Simulation summary

crystal; space group; case; functional; remark; directional harmonic mean hole mass ⟨1/mh*⟩⁻¹ [mₑ]
LiScO2; P-6m2; -; DFT-PBE; doubtful; 0.774
2H-WSSe; -; +2% (0001) biaxial strain; DFT (r2SCAN); -; 0.606
RbCaI3; Pnma; -; DFT-PBE; doubtful; 0.944
Pb4GeSeTe4; R3m; +1.6% (0001) biaxial strain; DFT-PBE; doubtful: the gap is so narrow that the bands may be inverted; 0.079
InNbO4; Cmmm; -; DFT-PBE; -; 2.047
WMoS2Se2; P3m1; under biaxial strain of -3.6% in the (0001) plane, other dimensions fixed; GLLB-SC; -; 0.857
rock-salt RbBr; -; under biaxial strain of +2% in the (001) plane, other dimensions fixed; DFT-PBE; -; 1.472
ZrSnC2; P-4m2; -; PBE+SOC; -; 0.564